transition-state theory on rev-vdW-DF2//r2SCAN+rVV10 gives H2 adsorbed on methylated amorphous SiO2 (a model of SiOCH), with 2.8 Si-CH3 and 1.4 OH per nm², carrying the product of O-H* + Ru(tmm)(CO)3 → O-Ru(CO)3(tmm·H)* (1.45 nm² cell, gas at 10 Pa) (remark: not checked against measurements; one patch of a glass that a learned potential made; the precursor's own reaction is doubtful; the slab may have a lower form) a common logarithm of the fraction of sites occupied by the intact molecule at equilibrium at 250 °C, disregarding reactions of -7.6.